Calculated properties

Ca4Mn3O10Ti (space group P1) / HSE06 / calculated band gap Eg 0.00 eV
AgTi5Zn4 (space group P4/mmm) / r²SCAN / mean net atomic charge of Ti from Bader analysis 1.02 e / mean net atomic charge of Ag from Bader analysis -0.99 e / mean net atomic charge of Zn from Bader analysis -1.03 e
CuSmSrTe3 (space group Cmcm) / r2SCAN+rVV10 / average Bader volume per Sr atom 20.6 Å3 / average Bader volume per Sm atom 19.3 Å3 / average Bader volume per Cu atom 16.4 Å3 / average Bader volume per Te atom 41.4 Å3
Ag4InY (space group F-43m) / r²SCAN / real part of the dielectric constant at a wavelength of 633 nm -24 / imaginary part of the dielectric constant at a wavelength of 633 nm 34
C5H8BF3N2 (space group P21/m) / r2SCAN+rVV10 / mass per unit volume 1.63 g/cm^3
K2Rh2GeO6 (space group C2/m) / r2SCAN shifted to the HSE06 gap / refractive index along c* at a wavelength of 589 nm 1.93 / index of refraction along b at a wavelength of 589 nm 2.21 / RI at 589 nm (along a) 2.21
Al2HfNi4Ti (space group P4/mmm) / r²SCAN / elastic stiffness constant C11 288 GPa / elastic stiffness constant C12 95.9 GPa / elastic stiffness constant C13 147 GPa / elastic stiffness constant C33 240 GPa / elastic stiffness constant C44 81.8 GPa / elastic stiffness constant C66 49.2 GPa
MnTi2GeO6 (space group R3) / r2SCAN+U / number of electrons in occupied 3d states per Mn atom 5.1 / band center ε_3d − E_VBM of occupied Mn states -3.62 eV / number of electrons in occupied 3d states per Ti atom 1.9 / band center ε_3d − E_VBM of occupied Ti states -4.85 eV / number of electrons in occupied 4s states per Ge atom 1.6 / band center ε_4s − E_VBM of occupied Ge states -5.27 eV
Co2NiTi (space group P4/mmm) / r²SCAN / d ln M/d ln V 1.38 / bulk modulus of elasticity 187 GPa
MgZn7O8 (space group P3m1) / r2SCAN shifted to the HSE06 gap / direct absorption onset at α = 1 μm⁻¹ 2.84 eV / calculated onset–gap separation (E_onset − E_gap) 0.01 eV / direct absorption onset at α = 10 μm⁻¹ 3.54 eV / 589 nm absorption coefficient due to k-conserving transitions 0.00 per μm / photovoltaic efficiency limit of a 0.5 μm film from direct optical transitions 6.5 %
HfZnZr (space group Fmmm) / r²SCAN / interband imaginary permittivity ε″ at 3 eV 14 / interband imaginary permittivity ε″ at 5 eV 7.2
NaPb4Rb3 (space group Cmcm) / r²SCAN / ΔHf -0.35 eV atom⁻¹